Calculated properties

r²SCAN gives a free-standing 0.78 nm diameter [100] nanowire of CoSi [P2_13, #198] (20 atoms per repeat, as Co10Si10) (remark: magnetic here, unlike the bulk, perhaps spuriously; functionals differ widely on its moments; another spin state competes; another spin state is nearly tied, and may conduct very differently) a minimum local magnetic moment (negative if antiparallel to the largest) of -0.84 Bohr magnetons and a summed site magnetic moments Σm_i per 20-atom cell of 1.90 Bohr magnetons.